{"compound": "h-BN-like AlN with 83.3% Ga substitution on the cation sublattice, layers constrained to be planar", "system": "stress-free, one quasi-random Ga40Al8N48 cell", "method": "DFT (r2SCAN)", "remark": "not checked against measurements", "energy relative to the wurtzite phase [meV per formula unit]": 469.8}
{"compound": "V_O–S complex near the a-HfO2/a-InGa3Zn2O8 interface", "system": "0.7 Å into the amorphous InGa3Zn2O8 from interface 1", "method": "hybrid DFT (HSE06)", "remark": "one site in one model; shallow levels aren't counted; includes a wider rearrangement of the stack", "stable charge with the Fermi level at the VBM of amorphous InGa3Zn2O8 [e]": 4, "stable charge with the Fermi level at the CBM of amorphous InGa3Zn2O8 [e]": 0.00}